(0001) face of ruthenium with 25% of its hcp hollows filled by oxygen in a 2×2 superstructure, surface O atom (bonded to 3 Ru, and to Al of the adsorbate; 0.1 Å above the adsorbate-free surface's top heavy atom) beside intact adsorbed AlEt3, coverage 0.99 per nm² by PBEsol ΔSCF on r2SCAN+rVV10 geometries (remark: its lab check passed, but had no case like this) -> O 1s binding energy (referenced to the Fermi level, calibrated to one measured line) 530.96 eV
a-Al₂O₃ (7.2 OH/nm²), surface O atom (bonded to 3 Al; accepting an H bond from O; 2.9 Å below the adsorbate-free surface's top heavy atom) beside intact adsorbed Si2Cl6, coverage 0.90 per nm² by HSE06 ΔSCF on r2SCAN+rVV10 geometries (remark: its lab check passed, but had no case like this; one small patch, and a learned potential made the glass; the surface is metastable, as it has a lower form; a bond of the surface opens) -> binding energy E_b of the oxygen 1s level with respect to the vacuum level of the surface without adsorbates (calibrated to one measured line) 535.95 eV, ΔE_B(O 1s) relative to the substrate line -0.04 eV
adsorbate-free W (110) facet, O atom (in C2H5O; bonded to C, and to W of the surface) of reacted Si(OEt)4 (split into C6H15O3Si (on W) and C2H5O (on W)), coverage 0.88 per nm² by PBEsol ΔSCF on r2SCAN+rVV10 geometries (remark: its lab check passed, but had no case like this; other products may be lower) -> O 1s binding energy (referenced to the Fermi level, calibrated to one measured line) 531.25 eV
amorphous SiO2 with 4.1 Si-CH3 per nm², O atom (in a molecule with no bond to the surface; bonded to C) of intact adsorbed benzaldehyde, coverage 0.69 per nm² by PBEsol ΔSCF on r2SCAN+rVV10 geometries (remark: its lab check passed, but had no case like this; one small patch, and a learned potential made the glass; at best metastable, as a reacted form is lower) -> binding energy E_b of the oxygen 1s level with respect to the vacuum level of the surface without adsorbates (calibrated to one measured line) 536.34 eV, ΔE_B(O 1s) relative to the substrate line -0.97 eV
Mo(110) surface with a 1/2 ML (2×1) oxygen overlayer in threefold sites, surface O atom (bonded to 3 Mo, and to Ti of the adsorbate; 0.1 Å above the adsorbate-free surface's top heavy atom; one of 2 alike) beside the adsorbed product of the step Ti(NMe2)4 → Ti(NMe2)3* + NMe2*, coverage 0.89 per nm² by r2SCAN ΔSCF on r2SCAN+rVV10 geometries (remark: its lab check passed, but had no case like this; the product may have lower forms) -> O 1s binding energy (referenced to the Fermi level, calibrated to one measured line) 530.68 eV
bare a-InGaZnO₄ surface, surface O atom (bonded to H and 2 Ga; donating an H bond to O; 0.3 Å below the adsorbate-free surface's top heavy atom) beside reacted H2O2 (split into HO2 (on Zn) and H (on O)), coverage 0.86 per nm² by PBEsol ΔSCF on r2SCAN+rVV10 geometries (remark: its lab check passed, but had no case like this; one small patch, and a learned potential made the glass; other products may be lower) -> binding energy E_b of the oxygen 1s level with respect to the vacuum level of the surface without adsorbates (calibrated to one measured line) 538.37 eV, ΔE_B(O 1s) relative to the substrate line 2.28 eV
a-HfO₂ (6.7 OH/nm²), surface O atom (bonded to 2 Hf; accepting an H bond from N; 1.4 Å below the adsorbate-free surface's top heavy atom) beside reacted Sn(NMe2)4 (turned into C8H25N4Sn (with H from the slab, on Hf and O)), coverage 0.84 per nm² by HSE06 ΔSCF on r2SCAN+rVV10 geometries (remark: its lab check passed, but had no case like this; one small patch, and a learned potential made the glass; other products may be lower) -> binding energy E_b of the oxygen 1s level with respect to the vacuum level of the surface without adsorbates (calibrated to one measured line) 534.18 eV, ΔE_B(O 1s) relative to the substrate line -0.17 eV
hydroxyl-terminated wurtzite ZnO(0001) with bridging OH at a surface density of 5.6 nm⁻², O atom (in C2H5O3Zn; bonded to H and O; accepting an H bond from O, donating an H bond to O) of the adsorbed product of the step O-ZnEt* + O3 → O-Zn(CH2CH2-OOOH)* (earlier: ZnEt2 binds at O-H and loses Et as C2H6), coverage 0.92 per nm² by HSE06 ΔSCF on r2SCAN+rVV10 geometries (remark: its lab check passed, but had no case like this; the slab has an unscreened polarization field; the slab's own field lowers the top's lines by roughly 0.2 eV against the substrate's; the product may have lower forms; less sure, as electrons probably drifted into a level that the hole pulls down) -> binding energy E_b of the oxygen 1s level with respect to the vacuum level of the surface without adsorbates (calibrated to one measured line) 536.12 eV, ΔE_B(O 1s) relative to the substrate line 3.00 eV
clean CoSi₂(111) surface with Si–Co–Si trilayer termination, O atom (in CO; bonded to C) of reacted COS (split into CO (on Co) and S (on Co and Si)), coverage 0.91 per nm² by r2SCAN ΔSCF on r2SCAN+rVV10 geometries (remark: its lab check passed, but had no case like this; other products may be lower) -> O 1s binding energy (referenced to the Fermi level, calibrated to one measured line) 531.96 eV
clean AlN(101̄0), O atom (bonded to C, and to Al of the surface) of intact adsorbed acetic acid, coverage 1.08 per nm² by r2SCAN ΔSCF on r2SCAN+rVV10 geometries (remark: its lab check passed, but had no case like this; at best metastable, as a reacted form is lower) -> binding energy E_b of the oxygen 1s level with respect to the vacuum level of the surface without adsorbates (calibrated to one measured line) 535.26 eV